DFT results

r²SCAN+rVV10 predicts that the reaction SiCl2(g) → SiCl2* (addition to dangling bonds; the Si atom bridges the two sites) at the two atoms of one dimer (bare Ge and bare Ge) on otherwise H-covered Ge(001)-2×1 (2.56 nm² cell) (remark: not checked against measurements) has an energy of reaction, from isolated reactants to product of -2.40 eV. rev-vdW-DF2 predicts that the conversion of adsorbed Rh(CH2CHCH2)2 and adsorbed hydrogen into adsorbed Rh(CH2CHCH2) and adsorbed CH3CHCH2 on Rh(211) (remark: this method puts whole depositions too far uphill) has a reaction energy E_rxn, non-interacting separate adsorbates of -0.09 eV. ωB97M-V//r²SCAN+rVV10 gives the etch step (*Si)2(*SiF)GeF + F2(g) → (*Si)(*SiF)GeF2 + *SiF (F2 breaking the Ge-Si back bond) on Si0.5Ge0.5(100)-2×1 capped with one F per dimer atom (initial bond lengths at one Ge site: Ge–F 1.74 Å, Ge–Si 2.40, 2.41, 2.46 Å, cell area 1.22 nm²) (remark: not checked against measurements; one random arrangement of the alloy) a reaction energy referenced to the separated reactants of -6.49 eV. rev-vdW-DF2 gives the reaction SiCl3N(CH3)2* → SiCl2N(CH3)2* + Cl* on Si-terminated hexagonal MoSi2(10-11) (remark: not checked against measurements) a reaction energy E_rxn, non-interacting separate adsorbates of -1.21 eV.